{"compound": "monoclinic ZrO2", "space_group": "P21/c", "system": "Cl on O's site next to N on O's site, charge +3, spin 1/2, on the O site with 3 Zr at a mean 2.09 Å and the O site with 3 Zr at a mean 2.09 Å, about C1 symmetry, nucleus: Cl with 4 Zr at 2.45 to 2.97 Å and 3 O at 2.62 to 2.80 Å, part of the defect, 2.99 Å from the atom with the most spin", "method": "DD-PBE0 on HSE06 geometries", "quadrupole coupling eQVzz/h of ³⁵Cl [MHz]": 14.6, "net spin on the atom (in its Voronoi cell) [electrons]": 0.006}
{"compound": "Si DB (three Si back bonds) with the DB atom replaced by As near the HfO₂/Si(001) interface", "system": "in the silicon, 0.6 Å away from interface 1 with HfO₂, top (001) face", "method": "HISS", "remark": "one site in one model; shallow levels aren't counted", "stable charge across the gap of Si [e]": 0.00}
{"compound": "MoF6 adsorbed on aminated monoclinic HfO2(001), with 3.8 bridging NH2 and 3.8 bridging OH per nm²", "system": "coverage 0.95 per nm², reacted: split into MoF5 (on O) and F (on Hf), 1 Mo-F bond opened", "method": "RPBE-D3//r2SCAN+rVV10", "remark": "not checked against measurements; the surface is metastable, as it has a lower form; other products may be lower", "reactive adsorption energy from the gas (negative if exothermic) [eV]": -2.35}
{"compound": "wurtzite GaN", "space_group": "P63mc", "system": "Al on Ga's site next to Zn on Ga's site, charge 0, spin 1/2, about C1 symmetry, nucleus: Ga with 4 N at 1.95 Å, 5.04 Å from the atom with the most spin", "method": "DD-PBE0 on HSE06 geometries", "remark": "the sign means little, as η is near 1", "quadrupole coupling eQVzz/h of ⁶⁹Ga [MHz]": 1.47}
{"compound": "a single Ga adatom on 4H-SiC(0001), with one H on each top Si atom", "method": "transition-state theory on HSE06//r2SCAN+rVV10 with r2SCAN+rVV10's prefactor", "remark": "the same calculation in r2SCAN+rVV10 missed its lab check on barriers; only a scale, as the barrier is under 3 kT", "rate per path of hopping in the easiest direction (25 °C) [s⁻¹]": 6.8e+11, "rate per path of hopping in the easiest direction (100 °C) [s⁻¹]": 7.5e+11, "rate per path of hopping in the easiest direction (250 °C) [s⁻¹]": 8.5e+11, "rate per path of hopping in the easiest direction (400 °C) [s⁻¹]": 9e+11}
{"compound": "zinc-blende indium phosphide", "system": "P vacancy complexed with S at the P position (V_P–S_P), minimum-energy geometry along the jump path", "method": "GGA-PBEsol", "remark": "the pair may not be bound; the same calculation in r2SCAN missed its lab check", "lowest principal value of the elastic dipole (positive if it expands the crystal) (charge +2, Fermi level at the valence band top) [eV]": -6.3, "middle principal value of the elastic dipole (positive if it expands the crystal) (charge +2, Fermi level at the valence band top) [eV]": -1.4, "highest principal value of the elastic dipole (positive if it expands the crystal) (charge +2, Fermi level at the valence band top) [eV]": 1.0}
{"compound": "anatase TiO₂ (I41/amd) doped with Cl on 0.781% of the O sites (4.6×10²⁰ cm⁻³)", "system": "neutral dopant superlattice, lattice fixed at the undoped r2SCAN value, C_s site, without SOC", "method": "TASK on r2SCAN geometries", "remark": "not checked against measurements; another form is close in energy, and other methods may prefer it", "Fermi level above the conduction band edge (undoped host with as many electrons in jellium) [eV]": 0.201}
{"compound": "CuAl₂ (copper dialuminide)", "space_group": "No. 140", "system": "Si at the Cu position (Si_Cu), θ-phase supercell with 96 lattice sites", "method": "r²SCAN", "remark": "the lone Si has another site of nearly the same energy", "middle principal value of the elastic dipole tensor [eV]": 2.2, "highest principal value of the elastic dipole tensor [eV]": 4.8}
{"compound": "HI* → H* + I* on F-precovered Ir(111) (13.6 F/nm²)", "system": "lateral cell area: 1.03 nm²", "method": "optB88-vdW//rev-vdW-DF2", "remark": "the same calculation in rev-vdW-DF2 missed its lab check on clean surfaces' barriers; an adsorbed state may be short-lived", "activation barrier from the adsorbed reactant [eV]": 0.29}
{"compound": "a 4-atom Nb cluster on Pt(111)", "system": "lowest form found, unreacted with the surface", "method": "RPBE", "remark": "the same calculation in r2SCAN+rVV10 missed its lab check", "binding energy per atom against isolated adatoms (positive if bound) [eV]": -0.46, "energy to detach one atom as an isolated adatom [eV]": -0.39, "energy per atom relative to the bulk metal [eV]": 0.32, "binding energy per atom against free atoms (positive if bound) [eV]": 6.06, "energy to split into adsorbed clusters of 2 and 2 atoms [eV]": -0.03}
{"compound": "gas-phase protolysis WH2Cp2 + CH3C(O)OH → WH2(CH3C(O)O)Cp + CpH", "method": "PBE0-D3(BJ)//ωB97X-D3(BJ)", "remark": "the same calculation in ωB97M-V missed its lab check on activation energies; the saddle lies below the separated products", "activation enthalpy at 298 K (from separated reactants, singlet path) [kJ/mol]": 138.9}
{"compound": "α-Al2O3", "space_group": "R-3c", "system": "Ni on Al's site, net spin 2 μB at charge -1 and 1 μB at charge -2", "method": "HSE06 + one-dimensional multiphonon theory", "remark": "other routes probably dominate; depends on where the coupling is taken; such values missed their lab check badly, and real capture can be far faster", "direct multiphonon capture cross-section at 300 K (electron capture at charge -1) [cm²]": 1.8e-19, "direct multiphonon capture cross-section at 150 K (electron capture at charge -1) [cm²]": 4.7e-20, "direct multiphonon capture cross-section at 450 K (electron capture at charge -1) [cm²]": 3.2e-19, "direct multiphonon capture coefficient at 300 K (electron capture at charge -1) [cm³/s]": 3.4e-12, "activation energy of the capture cross-section near 300 K (electron capture at charge -1) [eV]": 0.04}
{"compound": "indium gallium oxide (amorphous, 2 In per 1 Ga)", "system": "O atom (neighbours Ga at 2.08 Å (which has 5 O), In at 2.17 Å (4 O), In at 2.25 Å (5 O), In at 2.32 Å (6 O); 3.05 Å from the defect) at an O vacancy (charge +2; the missing O was bonded to 3 In; nearest metals In at 2.3 Å, In at 2.6 Å, Ga at 2.9 Å, In at 3.3 Å and Ga at 3.4 Å), convolved with a 1 eV broadening function, energies calibrated on the observed peak of ZnO", "method": "r2SCAN with half a core hole", "remark": "not checked against measurements; a learned potential made the glass", "peak cross-section of the O K-edge absorption (1st of 3 peaks) [Mb]": 0.86, "peak cross-section of the O K-edge absorption (2nd of 3 peaks) [Mb]": 0.86, "peak cross-section of the O K-edge absorption (3rd of 3 peaks) [Mb]": 1.02}
{"compound": "wurtzite beryllium oxide", "space_group": "No. 186", "system": "Be vacancy complexed with F at the O position (V_Be–F_O), most stable configuration of each charge state", "method": "r²SCAN", "remark": "the spin is unsure; not checked against measurements", "relaxation volume (charge +1, Fermi level at the valence band top) [Å³]": 2.5, "relaxation volume (charge +1, Fermi level at the conduction band bottom) [Å³]": 10.4, "slope of the formation energy with tensile biaxial strain in the (001) plane (charge +1, Fermi level at the valence band top) [meV/%]": -10, "slope of the formation energy with tensile strain under uniaxial stress along [100] (charge +1, Fermi level at the valence band top, minimum over orientations) [meV/%]": -16, "slope of the formation energy with tensile strain under uniaxial stress along [100] (charge +1, Fermi level at the valence band top, maximum over orientations) [meV/%]": 21}
{"compound": "polar orthorhombic (Pca21) ZrO2 with Al on 12.5% of the cation sites and compensating vacancies on 3.12% of the O sites, with the dopants clustered on neighbouring sites", "system": "stress-free, Zr28Al4O62 cell, uniform polarization reversal through the tetragonal structure", "method": "r2SCAN+rVV10", "remark": "not checked against measurements; the tetragonal structure is distorted; the reversed state isn't stable", "barrier to reach the tetragonal phase [meV per formula unit]": 14.9}
{"compound": "Nb_Ti in TiSi₂(131) (C54 phase, Si/Ti termination, site depth 2.8 Å)", "system": "lattice parameters a < b < c", "method": "RPBE on rescaled rev-vdW-DF2 geometries", "remark": "the same calculation in rev-vdW-DF2 missed its lab check on pure metals", "substitution energy (Nb taken from solid Nb, Ti returned to solid Ti) [eV]": -0.07, "segregation energy (from the like site 4.6 Å deep, negative if this site is favored) [eV]": -0.01}
{"compound": "CoCp2 adsorbed on Si0.5Ge0.5(100), with OH on each dimer's Si and H on its Ge, on alternate sides of the row", "system": "coverage 0.82 per nm², intact", "method": "r2SCAN+rVV10", "remark": "one random arrangement of the alloy", "net Bader charge on the adsorbate [e]": 0.05, "vacuum level shift on adsorption [eV]": -0.36, "magnitude of the adsorbate's Hirshfeld spin moment [μB]": 0.98}
{"compound": "gas-phase oxidative addition Ru(cymene) + HF → RuH(cymene)F", "system": "cymene: p-cymene", "method": "ωB97M-V//ωB97X-D3(BJ) (ωB97X-V for some structures)", "remark": "this method missed its lab check on transition metals' reaction enthalpies", "reaction enthalpy at 298 K [kJ/mol]": -171.4, "Gibbs energy of reaction at 100 °C and 1 bar [kJ/mol]": -112.2, "Gibbs energy of reaction at 200 °C and 1 bar [kJ/mol]": -95.8, "Gibbs energy of reaction at 300 °C and 1 bar [kJ/mol]": -79.4, "Gibbs energy of reaction at 400 °C and 1 bar [kJ/mol]": -63.0}
{"compound": "ordered Hf₀.₅Zr₀.₅O₂", "space_group": "No. 7", "system": "O self-interstitial complexed with Si at the Hf position (Oᵢ–Si_Hf), polar orthorhombic phase, Hf and Zr in alternate (001) planes, charge -1, spin 1/2, about C1 symmetry, nucleus: O with 1 Si at 1.76 Å, 1 Hf at 2.18 Å and 1 Zr at 2.37 Å, 2.49 Å from the atom with the most spin", "method": "HSE", "remark": "this charge is never the stable one", "isotropic ¹⁷O hyperfine coupling a [MHz]": -11.2, "axial ¹⁷O hyperfine coupling b (A∥ = a + 2b) [MHz]": -6.24, "quadrupole coupling eQVzz/h of ¹⁷O [MHz]": -4.19, "field-gradient asymmetry η": 0.71, "net spin on the atom (in its Voronoi cell) [electrons]": 0.035, "net s spin on the atom (in its PAW sphere) [electrons]": 0.002}
{"compound": "Sn interface diffusion at the Ru(0001) ∥ TiN(111) CSL interface (Ti termination)", "system": "lattices matched 16:13 by surface cells, in-plane rotation 13.9°, TiN lattice strained to fit by 0.3% and 0.3%", "method": "RPBE", "remark": "the same calculation in r2SCAN missed its lab check; an idealized interface", "segregation energy from its most stable site in bulk Ru (negative if bound) [eV]": -0.74}
{"compound": "the gas-phase protolysis W(OH)F5 + H2O → W(OH)2F4 + HF", "method": "ωB97X-D3(BJ)", "W-F distance (reacting bond in the first reactant) [Å]": 1.85, "W-F Mayer bond order (reacting bond in the first reactant)": 1.04, "Hirshfeld charge on the W in the first reactant [e]": 0.96, "H-O distance (reacting bond in the second reactant) [Å]": 0.96, "H-O Mayer bond order (reacting bond in the second reactant)": 1.00}
{"compound": "Ge–N bond cleavage in GeF₃-NH₂ (a cluster model of the oxidized germanium nitride surface) by F⁻ in aqueous solution", "system": "3 extra explicit H2O, [etchant] = 1 M, associative pathway", "method": "PBE0-D3(BJ)/SMD//B3LYP-D4", "remark": "this method missed its lab check", "Gibbs energy of the reactant complex relative to the separated reactants (25 °C) [kJ/mol]": 25.8, "Gibbs energy of the first intermediate relative to the separated reactants (adduct, 25 °C) [kJ/mol]": -11.4, "Gibbs energy of the second transition state relative to the separated reactants (2 H transfers, 25 °C) [kJ/mol]": 1.8, "Gibbs energy of the second intermediate relative to the separated reactants (adduct, 25 °C) [kJ/mol]": -34.1, "Gibbs energy of the third transition state relative to the separated reactants (2 H transfers, 25 °C) [kJ/mol]": -29.9, "Gibbs energy of the third intermediate relative to the separated reactants (adduct, 25 °C) [kJ/mol]": -46.1}
{"compound": "α-cristobalite SiO2(101) with 4.9 single silanols per nm²", "system": "reaction Ge-O-H* + TiCl4 → Ge-O-TiCl3* + HCl (next cycle's ligand exchange; following O-H* + GeCl4 → O-GeCl3* + HCl and then O-GeCl3* + H2O → O-GeCl2(OH)* + HCl and then O-GeCl2(OH)* + H2O → O-GeCl(OH)2* + HCl and then O-GeCl(OH)2* + H2O → O-Ge(OH)3* + HCl; the grafted Ge is bonded to one O of the surface), 1.63 nm² cell", "method": "HSE06-D3(BJ)//r2SCAN+rVV10 with a ωB97M-V cluster correction", "remark": "r2SCAN+rVV10 missed its lab check on barriers", "activation barrier (from the adsorbed state) [eV]": 0.90, "transition-state energy (relative to the separated reactants) [eV]": 0.00, "reverse barrier (from the adsorbed products) [eV]": 0.92, "overall barrier (largest rise from any state to a later one, desorption included) [eV]": 0.90}
{"compound": "diffusion of the pair of substitutional Cl and a vacancy on Si sites along the coincidence interface of tetragonal WSi2(110) with Ti-terminated TiN(111)", "system": "lattices matched 4:9 by surface cells, in-plane rotation 0.2°, TiN lattice strained to fit by 1.2% and 0.4%", "method": "RPBE", "remark": "the same calculation in r2SCAN missed its lab check; an idealized interface", "segregation energy from the same defect in bulk WSi2 (negative if bound) [eV]": -2.21}
{"compound": "reaction Ni(CH2CHCH2)(Cp)* → Ni(CH2CCH2)(Cp)* + H* on Ni-terminated δ-Ni2Si(100) (axes b < a < c) precovered with 22.9 Ni per nm²", "system": "lateral cell area: 1.05 nm²", "method": "RPBE//rev-vdW-DF2", "remark": "the program warned about an electronic state", "energy of the transition state relative to the gas-phase reactant [eV]": -0.50, "energy of the transition state less that on the clean surface, both relative to the gas [eV]": -0.89}
{"compound": "aqueous cleavage of the Si-N bond of Si(SiH3)(NH2)2-NHSiH3 (a cluster model of silicon-rich nitride) by HF with H3O⁺", "system": "cluster + 3 explicit waters, 1 mol dm⁻³ etchant as a preassociated complex, alternative path no. 2, associative", "method": "r2SCAN-D4/SMD//B3LYP-D4", "remark": "this method missed its lab check; rough, as a constrained structure stands in for a saddle; ωB97M-V's Si-N barriers are far below those from measured etch rates", "Gibbs energy barrier at 25 °C (largest rise from the reactants or any minimum reached first) [kJ/mol]": 40.9}
{"compound": "2H-aluminum nitride", "system": "Ti at the Al position complexed with Ca at the Al position (Ti_Al–Ca_Al), most stable configuration of each charge state", "method": "r²SCAN", "remark": "not checked against measurements", "lowest principal value of the elastic dipole (positive if it expands the crystal) (charge 0) [eV]": 14.0, "middle principal value of the elastic dipole (positive if it expands the crystal) (charge 0) [eV]": 22.2, "highest principal value of the elastic dipole (positive if it expands the crystal) (charge 0) [eV]": 23.0}
{"compound": "gallium zinc oxide (amorphous, 1 Ga per 2 Zn)", "system": "Zn atom (bonded to 4 O; 3.76 Å from the defect) at an O vacancy (charge +2; the missing O was bonded to 1 Ga and 2 Zn; nearest metals Zn at 2.3 Å, Zn at 2.6 Å, Ga at 2.9 Å, Zn at 3.1 Å and Zn at 3.1 Å)", "method": "r²SCAN", "remark": "such values missed their lab check; a learned potential made the glass", "quadrupole coupling C_Q of ⁶⁷Zn [MHz]": -23.7, "field-gradient asymmetry η": 0.62}
{"compound": "amorphous indium gallium zinc oxide with an atomic ratio of In:Ga:Zn = 1:4:1", "system": "Ga atom (bonded to 4 O at 1.81 to 1.88 Å), quenched structure 3, no defects", "method": "r²SCAN", "remark": "such values missed their lab check; a learned potential made the glass; the sign means little, as η is near 1", "quadrupole coupling C_Q of ⁷¹Ga [MHz]": 14.9, "field-gradient asymmetry η": 0.94}
{"compound": "O-vacancy complex with 2 N in place of 2 neighboring O, near the interface between amorphous La₂O₃ and the amorphous SiO₂ beneath it", "system": "distance from interface 1 into the amorphous La₂O₃: 1.8 Å", "method": "r²SCAN", "remark": "one site in one model; a metastable level in HSE06; involves a charge at which two N have bonded as N2 or its anion; the defect moves or rebonds away from this site; includes a wider rearrangement of the stack; an unsure charge correction; the same calculation in HSE06 missed its lab check", "transition level above valence band of amorphous La2O3 (+4/+3) [eV]": 1.84, "transition level above valence band of amorphous La2O3 (+3/+2) [eV]": 1.97}
{"compound": "c-boron nitride", "system": "H interstitial complexed with the B vacancy (Hᵢ–V_B), charge -1, spin 1/2, about Cs symmetry, nucleus: H with 1 N at 1.04 Å, part of the defect, 2.09 Å from the atom with the most spin", "method": "PBEsol on HSE06 geometries", "isotropic ¹H hyperfine coupling a [MHz]": 0.08, "axial ¹H hyperfine coupling b (A∥ = a + 2b) [MHz]": 3.74, "net spin on the atom (in its Voronoi cell) [electrons]": 0.018}
{"compound": "conversion of surface-bound N₂O to surface-bound NO and one N adatom on Ru(0001) with acac preadsorbed at an areal density of 2.5 nm⁻²", "system": "1.59 nm² cell, acac: acetylacetonate", "method": "optB88-vdW//rev-vdW-DF2", "remark": "not checked against measurements", "reaction energy (each species adsorbed separately) [eV]": -1.83}